DFT results

At the r2SCAN on HSE06 geometries level, S on N's site next to a vacancy of N in BN (F-43m) (charge +1, spin 1/2, about Cs symmetry, nucleus: B with 2 N at 1.55 Å, 1 S at 1.87 Å and 1 B at 2.00 Å, 2.66 Å from the atom with the most spin) (remark: a lower, rearranged state exists) shows a boron-11 quadrupole coupling constant (QCC) of 1.53 MHz and a local spin population from Voronoi analysis of 0.126 electrons.